We ran DFT-LDA on CdMgP4Sn2 (I-4, tetragonal) and found that its E_f is -0.20 eV/atom.
When Cd2Si2PSbAs2 (C2) is calculated with r²SCAN, the E_f is -0.15 eV/atom.
We ran SevenNet-l3i5 (machine-learned potential) on Ca2PdPtN2 (Pmmm) and found that its E_f is -0.67 eV/atom.
When GaMgPdZr (F-43m, cubic) is calculated with PET-OMat-S (machine-learned potential), the E_f is -0.56 eV/atom.